First-principles data

Within LDA, v$_\text{Ti}$ (q = 0) (14-fold site) in Ir$_2$NbReTi$_4$ (R-3m, no. 166) (32-atom supercell) is found to have a density of states within about 0.4 eV of the Fermi level of 0.600 states/eV per atom.

V$_\text{Si}$ (q = 0) in orthorhombic PdSi (32-atom supercell) was studied in PBE, where its density of states within about 0.4 eV of the Fermi level equals 0.266 states/eV per atom.

Ta$_\text{Nb}$ in NNb (Amm2, no. 38) (biaxial ε$_∥$ = -1.2% on (10-10), 6.25% Ta) was studied in PBE, where its density of states within about 0.4 eV of the Fermi level equals 0.128 states/eV per atom.

Sb$_\text{Te}$ (site 3 of 4) in MoSeTe (Pm, no. 6) (x_Sb = 12.5%) was studied in r2SCAN+rVV10, where its density of states within about 0.4 eV of the Fermi level equals 0.360 states/eV per atom.

ordered Hf$_{0.6}$Zr$_{0.4}$N (R-3m, no. 166) was studied in r2SCAN+SOC, where its density of states within about 0.4 eV of the Fermi level equals 0.294 states/eV per atom.

Within MS2, N$_\text{C}$ (site 2 of 2) in C$_8$Rb (P6/mmm, no. 191) (x_N = 12.5%) is found to have a density of states within about 0.4 eV of the Fermi level of 0.203 states/eV per atom.

Within GFN1-xTB (tight binding), Ge$_\text{Sn}$ (q = 0) in ordered Sn$_{0.1}$Ge$_{0.7}$Si$_{0.2}$ (Cm, no. 8) (40-atom supercell) is found to have a density of states within about 0.4 eV of the Fermi level of 0.075 states/eV per atom.

zinc blende Sn$_{0.5}$Ge$_{0.5}$ was studied in r2SCAN (remark: doubtful), where its density of states within about 0.4 eV of the Fermi level equals 0.038 states/eV per atom.